fluorinated monoclinic HfO2(-111), with 18.3 F per nm², C atom (bonded to H, 2 C and Hf; one of 5 alike) of intact adsorbed HfCp(NMe2)3, coverage 0.76 per nm² by r2SCAN ΔSCF on r2SCAN+rVV10 geometries (remark: not checked against measurements; the surface is metastable, as it has a lower form; a bond of the surface opens) -> C 1s CLS (zero at C attached to H, 2 C and Hf in gas-phase Hf(C5H5)(NMe2)3) 1.29 eV, initial-state part of the C 1s shift (relative to C bonded to H, 2 C and Hf in gaseous HfCp(NMe2)3) 2.13 eV, final-state (screening) contribution to the C 1s core-level binding-energy shift relative to C bonded to H, 2 C and Hf in gaseous HfCp(NMe2)3 -0.84 eV
OH-terminated α-cristobalite SiO2(101) bearing 4.9 single Si–OH groups per square nanometer, C atom (in C4H13N2OV; bonded to 3 H and N; one of 4 alike) of the adsorbed product of the step O-V(NMe2)3* + H2O → O-V(NMe2)2(OH)* + HNMe2 (earlier: V(NMe2)4 binds at O-H and loses NMe2 as HNMe2), coverage 0.61 per nm² by PBEsol ΔSCF on r2SCAN+rVV10 geometries (remark: not checked against measurements; the product may have lower forms) -> C 1s binding energy shift relative to C bonded to 4 H in gas-phase CH4 0.34 eV
bare Cu(111) slab, C atom (in C4CoO4; bonded to O and Co, and to Cu of the surface; one of 6 alike) of reacted Co2(CO)8 (split into 2 × C4CoO4 (on Cu)), coverage 1.14 per nm² by PBEsol ΔSCF on r2SCAN+rVV10 geometries (remark: not checked against measurements; other products may be lower) -> core-level C 1s binding-energy shift (relative to C bonded to O and Co in gaseous Co2(CO)8, a mean over 6 such atoms, after adding the adsorbate-free surface's work function) -2.71 eV
SiO2 on 4H-SiC(1-100), C atom (bonded to 1 H at 1.10 Å and 3 Si at 1.89 Å; bonded to the added H; 3.0 Å into the 4H-SiC from the interface) at interstitial H (charge +1; 2.1 Å into the 4H-SiC from the interface) in a stack by r2SCAN ΔSCF on HSE06 geometries (remark: atoms' shifts narrowly missed their lab check; one small model of the interface) -> C 1s chemical shift relative to the same atom in the absence of the defect 1.13 eV
α-Al2O3(0001) after hydroxylation, with 5.1 OH/nm² in terminal and 5.1 OH/nm² in bridging positions, C atom (bonded to 2 C and N) of intact adsorbed aniline, coverage 0.73 per nm² by PBEsol ΔSCF on r2SCAN+rVV10 geometries (remark: not checked against measurements; at best metastable, as a reacted form is lower; a bond of the surface opens) -> C 1s core-level shift (CLS) referenced to C bonded to N and 2 C atoms in gas-phase PhNH2 0.79 eV
clean β-Si3N4(0001) surface, C atom (bonded to 3 H and C; one of 2 alike) of intact adsorbed AlMe2(OiPr), coverage 0.67 per nm² by HSE06 ΔSCF on r2SCAN+rVV10 geometries (remark: not checked against measurements; the surface is metastable, as it has a lower form; at best metastable, as a reacted form is lower) -> shift in carbon 1s binding energy from that of carbon bonded to 3 H and one C in gaseous dimethylaluminium isopropoxide 0.78 eV
2×1-reconstructed Si(100) slab with both atoms of every dimer singly Cl-terminated, C atom (in C4H11O3P; bonded to 2 H and 2 C; C-C 1.52 to 1.53 Å) of reacted BuPO3H2 (bonded to the surface, from which Cl came loose), coverage 0.42 per nm² by HSE06 ΔSCF on r2SCAN+rVV10 geometries (remark: not checked against measurements; other products may be lower) -> core-level C 1s binding-energy shift (relative to C bonded to 2 H and 2 C in gaseous BuPO3H2, 1.52 and 1.52 Å from its heavy neighbours) -0.36 eV